Simulation summary

Compound; Symmetry; Case; Functional; Result
Ru1 Ti1; No. 221; in the TiFe lattice; GGA-PBE; "mean nearest-neighbour distance 2.557 Å; mean distance d_avg of the 8 nearest atoms from the Ru site 2.557 Å"
B1 C1 Os1; No. 187; in the CoBC lattice; GGA-PBE; "mean nearest-neighbour distance 1.850 Å; mean distance d_avg of the 12 nearest atoms from the Os site 2.390 Å"
Se4 Y3; -; 2D sheet; GGA-PBE; "mean nearest-neighbour distance 2.823 Å; distance between the outermost atomic planes 9.898 Å; lattice constant a 4.113 Å; mean distance d_avg of the 6 nearest atoms from the Y site 2.896 Å"
Pt1 Sn1 Te4; -; 2D sheet; GGA-PBEsol; "mean nearest-neighbour distance 2.722 Å; distance between the outermost atomic planes 3.305 Å; lattice constant a 3.978 Å; b-axis length 6.985 Å; mean distance d_avg of the 3 nearest atoms from the Te site 2.805 Å"
S3 Se2 Sn4 Te3; No. 6; -3.6% strain along the [010] axis, no transverse cell relaxation; PBE+D3(BJ); "mean nearest-neighbour distance 2.718 Å; minimum first-shell coordination distance d_min of Te 2.893 Å; longest Te bond length in the first coordination shell 2.951 Å"
BST50; No. 107; +2.4% (001) biaxial strain, out-of-plane dimension fixed; r²SCAN; "mean nearest-neighbour distance 2.111 Å; minimum first-shell coordination distance d_min of O 1.859 Å; longest O bond length in the first coordination shell 2.128 Å"
ordered PdGe₀.₂₅Si₀.₇₅; No. 6; +3.6% (001) biaxial strain, out-of-plane dimension fixed; GGA-PBEsol; "mean nearest-neighbour distance 2.478 Å; minimum first-shell coordination distance d_min of Ge 2.542 Å; longest Ge bond length in the first coordination shell 2.961 Å"
F6 Fe2 Li1 Na1; No. 38; +1% strain along the [100] axis, no transverse cell relaxation; GGA-PBEsol; "mean nearest-neighbour distance 2.076 Å; minimum first-shell coordination distance d_min of F 2.031 Å; longest F bond length in the first coordination shell 2.267 Å"